DFT results

Formula; Case; Method; Remark; O 1s BE shift (initial state only) vs. mean O BE of the defect-free film [eV]; Initial-state O 1s core-level binding energy shift relative to the same atom in the defect-free structure [eV]
underdense amorphous InGaZnO4 of density 4.75 g/cm³; "O atom (neighbours Ga at 1.88 Å (which has 4 O), Ga at 1.91 Å (4 O), In at 2.29 Å (5 O); 2.28 Å from the defect) at an O vacancy (charge +2; the missing O was bonded to 2 In and 1 Ga; nearest metals In at 1.9 Å, In at 2.5 Å, Ga at 2.7 Å, Ga at 3.4 Å and In at 3.8 Å)"; r²SCAN; "not checked against measurements; a learned potential made the glass; without the cell's charged background, about 0.2 eV higher per unit of positive charge; with the core hole its sign may differ"; 0.76; 0.59
amorphous Ga-Zn-O with Ga:Zn = 1:2; "O atom (bonded to 4 Zn; 3.56 Å from the defect) at an O vacancy holding one H (charge -1; as H on metal; the missing O was bonded to 2 Ga and 1 Zn; nearest metals Zn at 1.6 Å, Ga at 1.8 Å, Zn at 3.0 Å, Ga at 3.2 Å and Zn at 3.3 Å)"; r²SCAN; "not checked against measurements; a learned potential made the glass; metals trap two of the electrons, and in HSE06 such forms are almost never as stable as charge +1; without the cell's charged background, about 0.2 eV higher per unit of positive charge; with the core hole its sign may differ"; -0.40; -0.20
amorphous In-Ga-Zn oxide (In:Ga:Zn = 1:1:2); "O atom (bonded to 1 Ga and 2 Zn; to 1 In, 1 Ga and 2 Zn without the defect; 2.75 Å from the defect) at an O vacancy holding one H (charge +1; as H on metal; the missing O was bonded to 3 In and 1 Zn; nearest metals Zn at 1.9 Å, In at 2.2 Å, In at 2.3 Å, In at 2.7 Å and Zn at 3.6 Å)"; r²SCAN; "not checked against measurements; a learned potential made the glass; includes a lasting rearrangement of the glass; without the cell's charged background, about 0.2 eV higher per unit of positive charge; with the core hole its sign may differ"; 0.34; 0.08
amorphous Ga-Zn-O with Ga:Zn = 5:1; "O atom (bonded to 3 Ga; to 2 Ga without the defect; 3.97 Å from the defect) at interstitial H (charge +1; as a hydroxyl; nearest metals Ga at 2.4 Å, Ga at 2.6 Å, Ga at 2.6 Å, Ga at 2.8 Å and Ga at 3.4 Å)"; r²SCAN; "not checked against measurements; a learned potential made the glass; includes a lasting rearrangement of the glass; without the cell's charged background, about 0.2 eV higher per unit of positive charge; with the core hole its sign may differ"; 0.56; 1.63
a-In–Ga–Zn–O with cation ratio In:Ga:Zn = 5:1:6; "O atom (bonded to 3 In; 2.72 Å from the defect) at an O vacancy holding one H (charge +1; as H on metal; the missing O was bonded to 2 In and 2 Zn; nearest metals Zn at 2.2 Å, In at 2.2 Å, Zn at 2.6 Å, Zn at 2.6 Å and In at 2.7 Å)"; r²SCAN; "not checked against measurements; a learned potential made the glass; without the cell's charged background, about 0.2 eV higher per unit of positive charge; with the core hole its sign may differ"; -0.06; -0.04
amorphous In-Ga-Zn oxide (In:Ga:Zn = 5:1:3); "O atom (bonded to 2 In and 1 Ga; 3.30 Å from the defect) at an O vacancy holding one H (charge +1; as H on metal; the missing O was bonded to 1 Ga and 2 Zn; nearest metals Ga at 1.8 Å, Zn at 2.0 Å, Zn at 2.3 Å, Zn at 2.9 Å and Zn at 3.2 Å)"; r²SCAN; "not checked against measurements; a learned potential made the glass; without the cell's charged background, about 0.2 eV higher per unit of positive charge; with the core hole its sign may differ"; 0.23; 0.09
amorphous In-Ga-Zn oxide (In:Ga:Zn = 4:1:1); "O atom (bonded to 3 In and 1 Ga; 3.12 Å from the defect) at an O vacancy holding one H (charge -1; as H on metal; the missing O was bonded to 3 In and 1 Zn; nearest metals Ga at 1.7 Å, In at 1.7 Å, In at 2.5 Å, In at 2.9 Å and Zn at 3.2 Å)"; r²SCAN; "not checked against measurements; a learned potential made the glass; metals trap two of the electrons, and in HSE06 such forms are almost never as stable as charge +1; without the cell's charged background, about 0.2 eV higher per unit of positive charge; with the core hole its sign may differ"; 0.19; 0.05
amorphous In-Zn-O with In:Zn = 1:2; "O atom (bonded to 1 In and 3 Zn; 3.29 Å from the defect) at an O vacancy (charge 0; the missing O was bonded to 3 In and 1 Zn; nearest metals In at 1.2 Å, Zn at 2.1 Å, In at 2.3 Å, In at 3.1 Å and In at 3.2 Å)"; r²SCAN; "not checked against measurements; a learned potential made the glass; the structure isn't a minimum in HSE06; with the core hole its sign may differ"; 0.11; 0.19